Computed values

- tungsten digermanide in I4/mmm, Re-on-W substitution (Re(W)), 1 in 9: PET-OMAD-S (machine-learned potential) substitution energy E_sub 0.24 eV
- HfVN2 in P4/mmm: r²SCAN calculated E_gap 0.00 eV
- ordered Ga0.5Al0.5As0.875Sb0.125 in Cm, Ge-on-Al substitution (Ge(Al)) (site 4 of 4), 1 in 8: LDA (remark: doubtful: it includes the strain energy of another functional's geometry) substitution energy E_sub 1.62 eV
- ZrRuNiIn in F-43m, (110) surface plane, 6.7 Å film: HSE06 electronic DOS in a window of about ±0.2 eV centered on the Fermi energy 0.604 states/eV per atom
- Ti2MoCu in Fm-3m, (110) surface plane, 8.7 Å film: rev-vdW-DF2 (remark: doubtful: it includes the strain energy of another functional's geometry) specific surface energy 2.31 J m⁻²
- Ba2MgF6 in P-3m1, neutral O interstitial (O(i)), 27-atom cell, from the pure elements: r²SCAN ΔE_f 3.44 eV
- AuIn8Bi2 in C2/m, (001) surface plane, 14.5 Å film: HSE06 E_vac − E_F 4.03 eV
- ordered Zn0.5Hg0.5S0.25Se0.25Te0.5 in Pmm2: r²SCAN ΔE_mix vs. P-4m2 Zn4SSeTe2 and P-4m2 Hg4SSeTe2 15.06 meV per atom
- CaRh2GaGe in I4mm, neutral Ca vacancy, 25-atom cell: PBEsol electronic DOS in a window of about ±0.4 eV centered on the Fermi energy 0.418 states/eV per atom
- A15 V3Sb in Pm-3n, Sn-on-Sb substitution (Sn(Sb)), 1 in 8: r²SCAN a 4.909 Å, average distance from the dopant site to its 12 nearest neighbors 2.756 Å, volume change per atom 0.243 %
- A15 Nb3Ge in Pm-3n, Rh substituting for Ge, 1 in 8: HSE06 electronic DOS in a window of about ±0.4 eV centered on the Fermi energy 0.751 states/eV per atom
- Sc2SbTe in P4/mmm, (110) surface plane, 11.6 Å film: HSE06 (remark: doubtful) E_vac − E_F 3.44 eV
- spinel manganese dioxide, neutral F interstitial (F(i)), 24-atom cell: PBEsol (remark: not the ground state) net μ_spin per cell 23 μ_B, max. atomic spin moment m_s 2.577 μ_B
- Zr2Ta3Si4 in P21/c, (010) surface plane, 10.2 Å film: r2SCAN+SOC E_vac − E_F 3.60 eV
- Y2Pd4Sn in R-3m: PET-OMat-S (machine-learned potential) elastic stiffness c44 27.24 GPa, Poisson's ratio (Voigt–Reuss–Hill average) 0.374, aggregate compressional wave velocity V_P 3.854 km s⁻¹, aggregate shear-wave velocity V_S 1.726 km s⁻¹, Debye temperature derived from elastic moduli 212.3 K
- Ti3PtC2 in P63/mmc, neutral Ti vacancy (3-fold site), 48-atom cell, from the pure elements: PET-MAD-S 1.6 (machine-learned potential) ΔE_f 4.78 eV
- Sr3Cu4Al2 in C2/m, Ba-on-Sr substitution (Ba(Sr)) (15-fold site), 1 in 9: MS-B86bl electronic DOS in a window of about ±0.4 eV centered on the Fermi energy 0.507 states/eV per atom
- Sc6Co3As2P in C2: r2SCAN+rVV10 E_form -0.88 eV atom⁻¹
- HNiOCl in Cm, Au-on-Ni substitution (Au(Ni)), 1 in 9: r²SCAN (remark: doubtful: it includes the strain energy of another functional's geometry) substitution energy E_sub 3.36 eV
- ordered CaZn2In0.5Ga1.5 in P-4m2, Sn-on-In substitution (Sn(In)), 1 in 4: optB88-vdW electronic DOS in a window of about ±0.4 eV centered on the Fermi energy 0.339 states/eV per atom
- ScOsGe in P-62m, neutral H interstitial (H(i)), 27-atom cell, from the pure elements: HSE06 (remark: doubtful: it includes the strain energy of another functional's geometry) ΔE_f 0.37 eV
- ordered Hg0.375Zn0.625S in Pm: LDA calculated widest gap in the density of states around E_F 0.527 eV, calculated highest occupied to lowest unoccupied eigenvalue gap 0.527 eV
- Mo2GaC MAX phase in P63/mmc, (10-10) surface plane, 7.9 Å film: r²SCAN E_vac − E_F 4.29 eV
- LaPdAgSn2 in P4/nmm, neutral H interstitial (H(i)), 30-atom cell, from the pure elements: r²SCAN ΔE_f 0.37 eV
- Co4Al3Si in R3: HSE06 calculated E_gap 0.00 eV
- Ti6CoSe2 in P-62m: HSE06 calculated E_gap 0.00 eV
- CoNi2Zn in R-3m: LDA magnetic moment per atom 0.63 μB per atom
- Na2CoS2 in Ibam, Sb-on-S substitution (Sb(S)), 1 in 12: r²SCAN electronic DOS in a window of about ±0.4 eV centered on the Fermi energy 0.246 states/eV per atom, spin polarization near E_F -36.29 %, net μ_spin per cell 17.36 μ_B, max. atomic spin moment m_s 2.372 μ_B
- Y4PtIn3 in P4/mmm: OFR2 electronic DOS in a window of about ±0.4 eV centered on the Fermi energy 0.617 states/eV per atom
- NaLiCuF6 in P312: SevenNet-0 (machine-learned potential) lowest q = 0 optical phonon frequency ν_opt (minus sign if imaginary) 71.32 cm-1
- W3PN2 in P-62c: r²SCAN ρ 14.33 g/cm^3, mean nearest-neighbor separation 2.261 Å, a 5.215 Å, c 6.008 Å, mean separation ⟨d⟩ between nitrogen and its 6 closest neighbors 2.280 Å, mean separation ⟨d⟩ between phosphorus and its 6 closest neighbors 2.336 Å
- ordered Zn0.5Hg0.5S0.5Se0.5 in Cm, Au-on-Zn substitution (Au(Zn)), under -3% of biaxial strain in the (10-10) plane (on the ordered crystal's own axes), 12.5% Au: HSE06 calculated widest gap in the density of states around E_F 0.835 eV, calculated highest occupied to lowest unoccupied eigenvalue gap 0.000 eV